Computed values

## Zn(C2H5N5)(CO3) (Pna21)
r2SCAN, static, by perturbation theory results
powder-averaged static SHG coefficient: 0.612 pm/V
static SHG d_max (parallel polarizations): 0.91 pm/V

## CuPt-ordered InGaP2 (R3m)
the Wannier-Mott model (on r2SCAN's masses and permittivity) results
remark: by the Wannier-Mott model
computed exciton binding energy included in the optical gap: 0.01 eV

## Mg3CdO4 (Pmn21), temperature: 300, mass of: Cd, mass: 200.6
Boltzmann equation in r2SCAN, with Cd's mass set to 200.6 results
coherence fraction κ_C/(κ_P + κ_C) at 300 K from r2SCAN BTE calculations with one element's mass modified: 1.45 %
four-phonon scattering fraction for heat-carrying modes at 300 K from the Boltzmann transport equation with r2SCAN and an altered atomic mass for one element: 7.0 %
Λ_50 at 300 K (phonon BTE, r2SCAN, mass of one element changed): 242.8 nm
r2SCAN phonon thermal conductivity in the a direction at 300 K from Boltzmann transport theory with one element's mass artificially altered: 19.45 W/m·K
b-axis lattice thermal conductivity at 300 K (BTE, r2SCAN) with the atomic mass of one element changed: 16.32 W/m·K
phonon thermal conductivity in the c direction at 300 K from the BTE with r2SCAN force constants and one element assigned a different mass: 23.85 W/m·K

## cubic Cd6GeO8 (Fm-3m, no. 225)
r2SCAN results
E_f: -1.38 eV atom⁻¹